Computed values

Q: What does harmonic transition-state theory on RPBE//rev-vdW-DF2 give for hydrogen transfer from adsorbed CH₂C to the Si-terminated TiSi(210) surface (b < c < a setting) to form adsorbed CHC?
A: The log10 of the forward rate constant in s⁻¹ at 200 °C is 1.9, the log10 of the forward rate constant in s⁻¹ at 300 °C is 3.9, the log10 of the forward rate constant in s⁻¹ at 400 °C is 5.3 and the log10 of the site-normalized backward rate constant in s⁻¹ at unit coverages, 300 °C is 7.9.

Task: estimate the harmonic transition-state theory on rev-vdW-DF2 result for the reaction Ni(CH2CHCH2)(Cp)* → Ni(Cp)* + CH2CHCH2* on Al/Ni-terminated NiAl(110) precovered with 12.8 Al per nm² (0.94 nm² cell) (remark: this method missed its lab check on clean surfaces' barriers; DFT didn't follow the whole path; may be too fast, as any rise to the separated fragments isn't counted).
Answer: log10 of the forward rate constant in s⁻¹ at 200 °C 8.0, log10 of the forward rate constant in s⁻¹ at 300 °C 8.9, log10 of the forward rate constant in s⁻¹ at 400 °C 9.6 and log10 of the reactive sticking probability at 300 °C -2.0

Task: estimate the harmonic transition-state theory on RPBE//rev-vdW-DF2 result for the reaction Rh(cod)(Cp)* → Rh(cyclo[CH2CH2CHCHCH2CHCHCH])(Cp)* + H* on Rh(111) precovered with 7.6 O per nm² (1.57 nm² cell, cod: 1,5-cyclooctadiene) (remark: the layer rearranges into a higher form than its reference, and a lower one may exist; the search may have missed a lower arrangement of the layer; may be too fast, as any rise to the separated fragments isn't counted; the reactant is unbound in this method, so this means little).
Answer: log10 of the forward rate constant in s⁻¹ at 200 °C 7.5, log10 of the forward rate constant in s⁻¹ at 300 °C 8.6 and log10 of the forward rate constant in s⁻¹ at 400 °C 9.3

Q: What does harmonic transition-state theory on rev-vdW-DF2 give for the dissociation of adsorbed Al(C₂H₅)F₂ into adsorbed Al(C₂H₅)F and F on the Al/Ir-terminated IrAl(110) surface (remark: this method missed its lab check on barriers)?
A: The log10 of the forward rate constant in s⁻¹ at 200 °C is 5.8, the log10 of the forward rate constant in s⁻¹ at 300 °C is 7.1, the log10 of the forward rate constant in s⁻¹ at 400 °C is 8.0, the log10 of the site-normalized backward rate constant in s⁻¹ at unit coverages, 300 °C is 12.2 and the log10 of the reactive sticking probability at 300 °C is 0.0.

Q: What does harmonic transition-state theory on optB88-vdW//rev-vdW-DF2 give for the reaction Mo(PhEt)* → Mo(cyclo[C(CHCH3)CHCHCHCHCH])* + H* on Mo(110) (PhEt: ethylbenzene) (remark: the same calculation in rev-vdW-DF2 missed its lab check on barriers)?
A: The log10 of the forward rate constant in s⁻¹ at 200 °C is 8.1, the log10 of the forward rate constant in s⁻¹ at 300 °C is 8.9, the log10 of the forward rate constant in s⁻¹ at 400 °C is 9.4 and the log10 of the site-normalized backward rate constant in s⁻¹ at unit coverages, 300 °C is 4.8.

Q: What does harmonic transition-state theory on r2SCAN+rVV10//rev-vdW-DF2 give for the dissociation of adsorbed CH₃CH₂CH₂CH₂ into adsorbed CH₃CH₂CH₂CH and H on the N/Ti-terminated TiN(100) surface (remark: the same calculation in rev-vdW-DF2 missed its lab check on barriers)?
A: The log10 of the forward rate constant in s⁻¹ at 200 °C is -9.6, the log10 of the forward rate constant in s⁻¹ at 300 °C is -5.8, the log10 of the forward rate constant in s⁻¹ at 400 °C is -3.0 and the log10 of the site-normalized backward rate constant in s⁻¹ at unit coverages, 300 °C is 6.1.

Q: What does harmonic transition-state theory on optB88-vdW//rev-vdW-DF2 give for the reaction Ru(EtCp)* + O* → Ru(cyclo[C(CH2CH2)CHCHCHCH])* + OH* on Ru(10-11) (remark: the same calculation in rev-vdW-DF2 missed its lab check on barriers)?
A: The log10 k_fwd (s⁻¹ per site, unit coverages) at 200 °C is -3.9, the log10 k_fwd (s⁻¹ per site, unit coverages) at 300 °C is -1.1, the log10 k_fwd (s⁻¹ per site, unit coverages) at 400 °C is 0.9 and the log10 of the site-normalized backward rate constant in s⁻¹ at unit coverages, 300 °C is 3.3.

Q: What does harmonic transition-state theory on r2SCAN+rVV10//rev-vdW-DF2 give for the elementary step WOCl₄* + * → WOCl₃* + Cl* on tetragonal WSi₂(112) with Si termination (remark: the same calculation in rev-vdW-DF2 missed its lab check on barriers; the barrier may be too low, as DFT didn't follow the whole path; the saddle is mainly another motion than the bond's breaking)?
A: The log10 of the forward rate constant in s⁻¹ at 200 °C is 9.7, the log10 of the forward rate constant in s⁻¹ at 300 °C is 10.2, the log10 of the forward rate constant in s⁻¹ at 400 °C is 10.5 and the log10 of the reactive sticking probability at 300 °C is 0.0.

Q: What does harmonic transition-state theory on rev-vdW-DF2 give for the surface reaction CCCCC_ads → CCCC_ads + C_ads at the Co/Si-terminated (100) surface of CoSi (remark: this method missed its lab check on barriers; the saddle has no imaginary mode on a rigid slab; the barrier may be too low, as DFT didn't follow the whole path)?
A: The log10 of the forward rate constant in s⁻¹ at 200 °C is -2.3, the log10 of the forward rate constant in s⁻¹ at 300 °C is 0.3 and the log10 of the forward rate constant in s⁻¹ at 400 °C is 2.2.

Q: What does harmonic transition-state theory on rev-vdW-DF2 give for the reaction RuCl4* + AlCl3* → AlCl4* + RuCl3* on Al-terminated RuAl(100) (remark: this method missed its lab check on barriers; close to its periodic image, so may depend on the cell's size)?
A: The log10 k_fwd (s⁻¹ per site, unit coverages) at 200 °C is 0.6, the log10 k_fwd (s⁻¹ per site, unit coverages) at 300 °C is 2.7 and the log10 k_fwd (s⁻¹ per site, unit coverages) at 400 °C is 4.2.

Task: estimate the harmonic transition-state theory on optB88-vdW//rev-vdW-DF2 result for the reaction CH3C* → CH2C* + H* on Si-terminated Mo3Si(110) (remark: the same calculation in rev-vdW-DF2 missed its lab check on barriers).
Answer: log10 of the forward rate constant in s⁻¹ at 200 °C 6.9, log10 of the forward rate constant in s⁻¹ at 300 °C 7.8, log10 of the forward rate constant in s⁻¹ at 400 °C 8.5 and log10 of the site-normalized backward rate constant in s⁻¹ at unit coverages, 300 °C 10.7

Q: What does harmonic transition-state theory on optB88-vdW//rev-vdW-DF2 give for the reaction Mo(N(CH3)2)2* + H* → Mo(N(CH3)2)* + HN(CH3)2* on Si-terminated hexagonal MoSi2(10-11) (remark: the same calculation in rev-vdW-DF2 missed its lab check on barriers; a lower path, on which other bonds change too, may exist)?
A: The log10 k_fwd (s⁻¹ per site, unit coverages) at 200 °C is -2.4, the log10 k_fwd (s⁻¹ per site, unit coverages) at 300 °C is 0.5, the log10 k_fwd (s⁻¹ per site, unit coverages) at 400 °C is 2.6 and the log10 of the site-normalized backward rate constant in s⁻¹ at unit coverages, 300 °C is 1.3.

Task: estimate the harmonic transition-state theory on rev-vdW-DF2 result for the reaction Mo(NH2)* → Mo* + NH2* on Mo/N-terminated β-Mo2N(001) (remark: this method missed its lab check on barriers).
Answer: log10 of the forward rate constant in s⁻¹ at 200 °C 4.7, log10 of the forward rate constant in s⁻¹ at 300 °C 6.1, log10 of the forward rate constant in s⁻¹ at 400 °C 7.1 and log10 of the site-normalized backward rate constant in s⁻¹ at unit coverages, 300 °C 9.6

Task: estimate the harmonic transition-state theory on rev-vdW-DF2 result for SiH₃I(ads) → SiH₃(ads) + I(ads) on Si-terminated PtSi(011) (axes b < a < c) (remark: this method missed its lab check on barriers).
Answer: log10 of the forward rate constant in s⁻¹ at 200 °C 11.0, log10 of the forward rate constant in s⁻¹ at 300 °C 11.2, log10 of the forward rate constant in s⁻¹ at 400 °C 11.3, log10 of the site-normalized backward rate constant in s⁻¹ at unit coverages, 300 °C -0.6 and log10 of the reactive sticking probability at 300 °C -0.6

Q: What does harmonic transition-state theory on r2SCAN+rVV10//rev-vdW-DF2 give for the reaction Ru(CH3C(CH)C(CH2)CH3)* → Ru* + CH3C(CH)C(CH2)CH3* on Ru/Si-terminated CsCl-type RuSi(110) (remark: the same calculation in rev-vdW-DF2 missed its lab check on barriers; a much lower path may exist; an earlier saddle may be higher; only an estimate, as no saddle converged)?
A: The log10 of the forward rate constant in s⁻¹ at 200 °C is -6.7, the log10 of the forward rate constant in s⁻¹ at 300 °C is -3.4, the log10 of the forward rate constant in s⁻¹ at 400 °C is -1.1 and the log10 of the site-normalized backward rate constant in s⁻¹ at unit coverages, 300 °C is 4.9.

Task: estimate the harmonic transition-state theory on r2SCAN+rVV10//rev-vdW-DF2 result for the dissociation of adsorbed CH₃CCH₂ into adsorbed CH₃CCH and H on W(110) (remark: the same calculation in rev-vdW-DF2 missed its lab check on barriers; the saddle is mainly another motion than the bond's breaking).
Answer: log10 of the forward rate constant in s⁻¹ at 200 °C 13.0, log10 of the forward rate constant in s⁻¹ at 300 °C 13.0, log10 of the forward rate constant in s⁻¹ at 400 °C 13.0 and log10 of the site-normalized backward rate constant in s⁻¹ at unit coverages, 300 °C -1.4

Q: What does harmonic transition-state theory on r2SCAN+rVV10//rev-vdW-DF2 give for the formation of cyclo[C(CH₂CH₃)(SiH)CHCHCHCH]* and H* from cyclo[C(CH₂CH₃)(SiH₂)CHCHCHCH]* on the Si termination of IrSi(011) (lattice constants b < a < c) (remark: the same calculation in rev-vdW-DF2 missed its lab check on barriers; the saddle has no imaginary mode on a rigid slab)?
A: The log10 of the forward rate constant in s⁻¹ at 200 °C is 10.1, the log10 of the forward rate constant in s⁻¹ at 300 °C is 10.6, the log10 of the forward rate constant in s⁻¹ at 400 °C is 10.9 and the log10 of the site-normalized backward rate constant in s⁻¹ at unit coverages, 300 °C is 9.0.

Task: estimate the harmonic transition-state theory on RPBE//rev-vdW-DF2 result for the surface reaction CHNC_ads → CH_ads + CN_ads over Ir(111).
Answer: log10 of the forward rate constant in s⁻¹ at 200 °C 3.8, log10 of the forward rate constant in s⁻¹ at 300 °C 5.4, log10 of the forward rate constant in s⁻¹ at 400 °C 6.6 and log10 of the site-normalized backward rate constant in s⁻¹ at unit coverages, 300 °C -0.6

Task: estimate the harmonic transition-state theory on rev-vdW-DF2 result for the reaction Ni(CH2CHCH2)(Cp)* → Ni(CH2CHCH2)* + (Cp)* on Ni/Si-terminated NiSi(111) precovered with 2.6 Si per nm² (1.16 nm² cell) (remark: this method missed its lab check on clean surfaces' barriers; DFT didn't follow the whole path; may be too fast, as any rise to the separated fragments isn't counted).
Answer: log10 of the forward rate constant in s⁻¹ at 200 °C 5.7, log10 of the forward rate constant in s⁻¹ at 300 °C 7.0, log10 of the forward rate constant in s⁻¹ at 400 °C 8.0 and log10 of the reactive sticking probability at 300 °C 0.0

Task: estimate the harmonic transition-state theory on rev-vdW-DF2 result for the elementary step O₂* → 2O* on the Ni(111) surface (remark: this method missed its lab check on barriers; it probably has a faster way to split).
Answer: log10 of the forward rate constant in s⁻¹ at 200 °C 12.4, log10 of the forward rate constant in s⁻¹ at 300 °C 12.4, log10 of the forward rate constant in s⁻¹ at 400 °C 12.5, log10 of the site-normalized backward rate constant in s⁻¹ at unit coverages, 300 °C -15.4 and log10 of the reactive sticking probability at 300 °C 0.0

Q: What does harmonic transition-state theory on r2SCAN+rVV10//rev-vdW-DF2 give for the surface reaction Al(CH₃)₂Cl₂(ads) + Ti(CH₃)Cl₂(ads) → Ti(CH₃)₂Cl₂(ads) + Al(CH₃)Cl₂(ads) on Al-terminated Al₃Ti(110) (remark: the same calculation in rev-vdW-DF2 missed its lab check on barriers; may include the slab's own magnetism; close to its periodic image, so may depend on the cell's size; only an estimate, as no saddle converged)?
A: The log10 k_fwd (s⁻¹ per site, unit coverages) at 200 °C is 2.4, the log10 k_fwd (s⁻¹ per site, unit coverages) at 300 °C is 3.9 and the log10 k_fwd (s⁻¹ per site, unit coverages) at 400 °C is 5.0.

Q: What does harmonic transition-state theory on RPBE//rev-vdW-DF2 give for the reaction SiBr3I* → SiBr2I* + Br* on Si-terminated C49-TiSi2(021) (axes a < c < b) (remark: the reactant is unbound in this method, so this means little)?
A: The log10 of the forward rate constant in s⁻¹ at 200 °C is 9.7, the log10 of the forward rate constant in s⁻¹ at 300 °C is 10.2 and the log10 of the forward rate constant in s⁻¹ at 400 °C is 10.5.

Q: What does harmonic transition-state theory on RPBE//rev-vdW-DF2 give for the reaction SiC* → C* + Si* on Si-terminated TaSi2(10-12) (remark: the saddle has no imaginary mode on a rigid slab; the surface itself rearranges)?
A: The log10 of the forward rate constant in s⁻¹ at 200 °C is 0.3, the log10 of the forward rate constant in s⁻¹ at 300 °C is 2.5 and the log10 of the forward rate constant in s⁻¹ at 400 °C is 4.1.

Task: estimate the harmonic transition-state theory on rev-vdW-DF2 result for the reaction Si3H8* → SiH3SiH2SiH2* + H* on Si-terminated MnP-type RhSi(011) (axes b < a < c) (remark: this method missed its lab check on barriers; it probably has a faster way to split; no saddle, as the path falls straight to the products).
Answer: log10 of the forward rate constant in s⁻¹ at 200 °C 12.1, log10 of the forward rate constant in s⁻¹ at 300 °C 12.3, log10 of the forward rate constant in s⁻¹ at 400 °C 12.5, log10 of the site-normalized backward rate constant in s⁻¹ at unit coverages, 300 °C 2.5 and log10 of the reactive sticking probability at 300 °C 0.0

Task: estimate the harmonic transition-state theory on rev-vdW-DF2 result for the reaction Al(N(CH3)2)2F* → Al(N(CH3)2)2* + F* on Al-terminated γ-TiAl(110) (remark: this method missed its lab check on barriers).
Answer: log10 of the forward rate constant in s⁻¹ at 200 °C 6.6, log10 of the forward rate constant in s⁻¹ at 300 °C 7.8, log10 of the forward rate constant in s⁻¹ at 400 °C 8.6, log10 of the site-normalized backward rate constant in s⁻¹ at unit coverages, 300 °C 11.1 and log10 of the reactive sticking probability at 300 °C 0.0

Task: estimate the harmonic transition-state theory on rev-vdW-DF2 result for the surface reaction TaCl₅(ads) + AlH₃(ads) → AlH₃Cl(ads) + TaCl₄(ads) on Al-terminated Al₃Ta(110) (remark: this method missed its lab check on barriers).
Answer: log10 k_fwd (s⁻¹ per site, unit coverages) at 200 °C 6.6, log10 k_fwd (s⁻¹ per site, unit coverages) at 300 °C 7.7 and log10 k_fwd (s⁻¹ per site, unit coverages) at 400 °C 8.5

Task: estimate the harmonic transition-state theory on optB88-vdW//rev-vdW-DF2 result for the reaction Hf(N(CH3)2)2* → Hf(N(CH3)2)* + N(CH3)2* on Si-terminated HfSi(210) (axes b < c < a) (remark: the same calculation in rev-vdW-DF2 missed its lab check on barriers; the saddle has no imaginary mode on a rigid slab).
Answer: log10 of the forward rate constant in s⁻¹ at 200 °C -1.9, log10 of the forward rate constant in s⁻¹ at 300 °C 0.8, log10 of the forward rate constant in s⁻¹ at 400 °C 2.7 and log10 of the site-normalized backward rate constant in s⁻¹ at unit coverages, 300 °C 9.5

Task: estimate the harmonic transition-state theory on r2SCAN+rVV10//rev-vdW-DF2 result for the reaction dmap* + NH3* → Hdmap* + NH2* on Cu(111) (Hdmap: 1-dimethylamino-2-propanol, dmap: 1-dimethylamino-2-propoxide) (remark: the same calculation in rev-vdW-DF2 missed its lab check on barriers).
Answer: log10 k_fwd (s⁻¹ per site, unit coverages) at 200 °C 1.8, log10 k_fwd (s⁻¹ per site, unit coverages) at 300 °C 3.6, log10 k_fwd (s⁻¹ per site, unit coverages) at 400 °C 4.8 and log10 of the site-normalized backward rate constant in s⁻¹ at unit coverages, 300 °C 12.0